Computed values

With r²SCAN, we obtain for Zr0.75Al0.13Ti0.12O1.935 glass (remark: a learned potential made the glass) a dielectric constant κ (static) of 20.647. With r²SCAN, we obtain for Nb0.4Ta0.3Ti0.3O2.35 glass (remark: a learned potential made the glass) a dielectric constant κ (static) of 23.767. With r²SCAN, we obtain for C-H-Si glass (38 at.% H and 22 at.% Si, balance C, mass density 1.772 g cm⁻³) (remark: a learned potential made the glass) a dielectric constant κ (static) of 5.367.